{"formula": "double perovskite Ba2CaMoO6", "case": "(110) surface plane", "xc": "r²SCAN+rVV10", "surface energy σ [J/m2]": 1.19}
{"formula": "Pd4AlSi", "sg": "Pnma", "case": "(112) surface plane", "xc": "DFT (r2SCAN)", "surface energy σ [J/m2]": 1.60}
{"formula": "Mg3Al4Hf(HPO4)4(PO4)4·8H2O", "sg": "P1", "case": "(111) surface plane", "xc": "DFT (r2SCAN)", "remark": "perhaps lowered by a distortion", "surface energy σ [J/m2]": 0.66}
{"formula": "Y2InGe2", "sg": "P4/mbm", "case": "(110) surface plane", "xc": "DFT (r2SCAN)", "surface energy σ [J/m2]": 0.94}
{"formula": "AgCdGaTe3", "sg": "C2221", "case": "(101) surface plane", "xc": "r²SCAN+rVV10", "surface energy σ [J/m2]": 0.39}
{"formula": "Ti2AuBe2", "sg": "P4/mbm", "case": "(221) surface plane", "xc": "DFT-PBEsol", "surface energy σ [J/m2]": 2.63}
{"formula": "La3Pt8Ga3", "sg": "C2/m", "case": "(112) surface", "xc": "r²SCAN+rVV10", "surface energy σ [J/m2]": 1.34}
{"formula": "La3SnC", "sg": "Pm-3m", "case": "(100) surface", "xc": "DFT (r2SCAN)", "surface energy σ [J/m2]": 0.76}
{"formula": "YNiCu", "sg": "Cmcm", "case": "(010) surface plane, nonmagnetic calculation", "xc": "DFT (r2SCAN)", "surface energy σ [J/m2]": 1.52}
{"formula": "Lu2MgTe4", "sg": "P2/m", "case": "(10-1) surface plane", "xc": "r²SCAN+rVV10", "surface energy σ [J/m2]": 0.50}
{"formula": "Zn3TeS2", "sg": "Cc", "case": "(101) surface plane", "xc": "DFT (r2SCAN)", "surface energy σ [J/m2]": 0.41}
{"formula": "Ba3Pt4As4", "sg": "Immm", "case": "(017) surface plane", "xc": "DFT (r2SCAN)", "surface energy σ [J/m2]": 0.47}
{"formula": "BiCuPtS2", "sg": "Cmc21", "case": "(150) surface plane", "xc": "DFT (r2SCAN)", "surface energy σ [J/m2]": 0.47}
{"formula": "Bi4Te5S", "sg": "R-3m", "case": "(10-17) surface plane", "xc": "r²SCAN+rVV10", "surface energy σ [J/m2]": 0.47}
{"formula": "Ba2CoO4", "sg": "Pnma", "case": "(102) surface plane", "xc": "DFT (r2SCAN)", "surface energy σ [J/m2]": 0.72}
{"formula": "Al2Se3", "sg": "Cc", "case": "(100) surface", "xc": "DFT (r2SCAN)", "remark": "may be polar", "surface energy σ [J/m2]": 0.48}
{"formula": "Sc4TeS2", "sg": "Cmcm", "case": "(001) surface plane", "xc": "DFT-PBEsol", "surface energy σ [J/m2]": 0.99}
{"formula": "alpha-Ga2O3", "sg": "R-3c", "case": "(0001) surface", "xc": "r²SCAN+U", "surface energy σ [J/m2]": 1.23}
{"formula": "Sr2RuNbO6", "sg": "I4/m", "case": "(001) surface plane", "xc": "DFT (r2SCAN)", "remark": "perhaps lowered by a distortion", "surface energy σ [J/m2]": 1.35}
{"formula": "NiTiTe2", "sg": "Pmna", "case": "(010) surface plane, nonmagnetic calculation", "xc": "r²SCAN+rVV10", "surface energy σ [J/m2]": 0.19}
{"formula": "Sc3Ge7", "sg": "Cmmm", "case": "(151) surface plane", "xc": "r²SCAN+rVV10", "surface energy σ [J/m2]": 1.08}
{"formula": "Zr4GeN2", "sg": "Cmcm", "case": "(131) surface plane", "xc": "DFT (r2SCAN)", "surface energy σ [J/m2]": 1.72}
{"formula": "Rb2SeCl4", "sg": "P4/mmm", "case": "(111) surface plane", "xc": "DFT (r2SCAN)", "surface energy σ [J/m2]": 0.13}
{"formula": "PrNiSb", "sg": "P63/mmc", "case": "(10-13) surface, no spin", "xc": "DFT (r2SCAN)", "surface energy σ [J/m2]": 1.06}